Within LC-ωPBE-D3(BJ)/SMD//B3LYP-D4, the aqueous oxidation of the Si-Si bond of Si(OSiH3)(SiH3)(OH)-SiH3 (a cluster model of silicon with oxygen) by peracetic acid (3 further explicit waters, etchant at 1 mol/L, a second alternative to the lowest path found, one-step oxidation) (remark: this method missed its lab check) is found to have a Gibbs free energy of activation ΔG‡ at 25 °C for the greatest climb from the reactants or any previously reached minimum of 102.0 kJ/mol.
Within LC-ωPBE-D3(BJ)/SMD//B3LYP-D4, the Si(OH)3-OSi(CH3)3 cluster (model of a silylated oxide or low-k film) undergoing Si-O bond scission by water with H3PO4 assistance in aqueous solution (3 extra explicit H2O, [etchant] = 1 M, associative pathway) (remark: this method missed its lab check) is found to have a Gibbs free energy of activation ΔG‡ at 25 °C for the greatest climb from the reactants or any previously reached minimum of 83.6 kJ/mol and a log10 of the pseudo-first-order Eyring rate constant per bond in s⁻¹ at 25 °C and 1 mol/L etchant of -1.9.
the aqueous cleavage of the Ge-O bond of Ge(OH)3-OSiH3 (a cluster model of SiGe's oxide) by F⁻ (4 further explicit waters, etchant at 1 mol/L, associative path) was studied in ωB97M-V/SMD//B3LYP-D4 (remark: this method missed its lab check), where its Gibbs free energy of activation ΔG‡ at 25 °C for the greatest climb from the reactants or any previously reached minimum equals 58.4 kJ/mol, its log10 of the pseudo-first-order Eyring rate constant per bond in s⁻¹ at 25 °C and 1 mol/L etchant equals 2.6 and its log10 of the bimolecular Eyring rate constant per bond (L mol⁻¹ s⁻¹, 25 °C, dilute limit) equals 3.3.
Within ωB97M-V/C-PCM//B3LYP-D4, NH4⁺-assisted cleavage by F⁻ of the Ge–Si bond in a GeH2(OH)-SiH3 cluster representing SiGe in water (3 extra waters included explicitly, relative to the preassociated etchant at 1 M, direct path without adduct, other than the lowest found) (remark: this method missed its lab check; rough, as a constrained structure stands in for a saddle; ωB97M-V's barriers for Ge and SiGe are far above those from measured etch rates) is found to have a Gibbs free energy of activation ΔG‡ at 25 °C for the greatest climb from the reactants or any previously reached minimum of 137.3 kJ/mol.
Si-O bond scission in SiF3-OSn(OH)3 (Sn silicate cluster model) by aqueous F⁻ (3 extra explicit H2O, [etchant] = 1 M, associative pathway) was studied in PBE0-D3(BJ)/SMD//B3LYP-D4 (remark: this method missed its lab check; the metal has fewer neighbors than in many solids, so may react far more easily than its film; the metal may hold too few waters; forms with a further bridge, which can be much lower, were left out), where its Gibbs free energy of activation ΔG‡ at 25 °C for the greatest climb from the reactants or any previously reached minimum equals 30.5 kJ/mol and its log10 of the pseudo-first-order Eyring rate constant per bond in s⁻¹ at 25 °C and 1 mol/L etchant equals 7.4.
HF-induced splitting of In(NH2)2(NH3)-NHIn(NH2)2(NH3) (InN model cluster) at its In–N bond under aqueous conditions (3 extra explicit H2O, [etchant] = 1 M, incoming ligand coordinates to the metal first) was studied in LC-ωPBE-D3(BJ)/SMD//B3LYP-D4 (remark: this method missed its lab check; the metal has fewer neighbors than in many solids, so may react far more easily than its film; the metal may hold too few waters; ωB97M-V's barriers on metals are below measured ones; forms with a further bridge, which can be much lower, were left out), where its Gibbs free energy of activation ΔG‡ at 25 °C for the greatest climb from the reactants or any previously reached minimum equals 52.4 kJ/mol and its log10 of the pseudo-first-order Eyring rate constant per bond in s⁻¹ at 25 °C and 1 mol/L etchant equals 3.6.
Within r2SCAN-D4/SMD//B3LYP-D4, the aqueous cleavage of the Si-Si bond of SiH2(OH)-SiH3 (a cluster model of silicon) by HF2⁻ with NH4⁺ (3 further explicit waters, etchant at 1 mol/L, its parts already together, associative path) (remark: this method missed its lab check; rough, as its top isn't a saddle) is found to have a Gibbs free energy of activation ΔG‡ at 25 °C for the greatest climb from the reactants or any previously reached minimum of 70.9 kJ/mol and a base-10 logarithm of the per-bond Eyring rate in s⁻¹ at 25 °C and a pre-associated etchant concentration of 1 mol L⁻¹ of 0.4.
the aqueous cleavage of the Si-H bond of SiF3-H by HF2⁻ with NH4⁺ (3 further explicit waters, etchant at 1 mol/L, its parts already together, an alternative to the lowest path found, associative path) was studied in PBE0-D3(BJ)/SMD//B3LYP-D4 (remark: this method missed its lab check; rough, as a constrained structure stands in for a saddle), where its Gibbs free energy of activation ΔG‡ at 25 °C for the greatest climb from the reactants or any previously reached minimum equals 34.3 kJ/mol.